DFT results

Calculations on rhombohedral MgAg6F8 [R-3, no. 148] with r2SCAN+SOC yield a spin splitting of the valence band of 0.00 meV, a linear-in-k valence-band spin-splitting parameter of 0.00 eV Å, a magnitude of the conduction-band spin splitting of 0.00 meV and a linear spin-splitting coefficient of the conduction band of 0.00 eV Å.